DFT results

At the RPBE level, a (001)-oriented RuCoAl2 surface (P21) (9.3 Å film) shows an electron work function of 4.4 eV.
At the PBE level, the (100) surface of Ti3VCN (Imm2) (8.1 Å film) shows an electron work function of 3.5 eV.
At the PBEsol level, a (11-20)-oriented WSiC2 surface (R3m) (9.3 Å film) shows an electron work function of 4.7 eV.
According to PW91, a (001) film of AuSn4 (about 10 Å thick) has an electron work function of 4.3 eV.
At the r²SCAN level, a (110)-oriented Ni3Cu2Al5 surface (P4/mmm) (6.2 Å film) shows an electron work function of 4.8 eV.
At the WC level, a (111)-oriented L12 Cu3Au surface (Pm-3m) (4.3 Å film) (remark: doubtful: the k-mesh, or the interpolation on it, may be too coarse) shows an electron work function of 5.2 eV.
At the PBE level, a (100)-oriented WGeSi surface (I4mm) (8.1 Å film) shows an electron work function of 4.8 eV.
At the PBEsol level, a (001)-oriented WMoC surface (P21/c) (12.1 Å film) shows an electron work function of 4.3 eV.
At the PBE level, the (010) surface of W2GeSi3 (Amm2) (6.9 Å film) shows an electron work function of 4.3 eV.
At the LDA level, a sheet of TaMoS2Se2 (Cm) (2 layers) (remark: doubtful) shows an electron work function of 6.0 eV.
At the PBE+D3(BJ) level, a sheet of V2CO2 (I-4m2) (1 layer) shows an electron work function of 5.3 eV.
According to PBE, a (100)-oriented MnFePdNi surface (Ama2) (4.3 Å film) has an electron work function of 4.5 eV.